Computed values

- SnxS1−xO2 (x = 0.929) [P42/mnm, tetragonal], random mixed crystal: r²SCAN ΔH_f -1.74 eV atom⁻¹